We ran r²SCAN+SOC on CaCu9Cd2 (P4/mbm, tetragonal) (DFT-r2SCAN optimised crystal structure) and found that its v_F (Fermi-surface average) is 7.28 ×10⁵ m/s.